HSE06 gives Cu2ReCl6 [R-3] a calculated lowest direct bandgap of 2.27 eV.

the RPA on formation and cohesion (on PBEsol's orbitals) predicts that ZrTiSi$_2$ [Pmc2$_1$] (remark: from hcp Zr and hcp Ti) has a formation energy in the random phase approximation of -0.80 eV atom⁻¹.

r²SCAN gives CoOsIr [Ama2] a largest site-resolved magnetic moment of 1.56 μB, a spontaneous magnetization of 0.44 T, an abs((N_↑ − N_↓)/(N_↑ + N_↓)) at E$_F$ of 9 % and an energetic preference for ferromagnetism over the lowest-lying alternative ordering of 7 meV per magnetic atom.

HSE06 gives LiRuP$_3$ [P6$_3$/mmc] a calculated E$_g$ of 0.60 eV.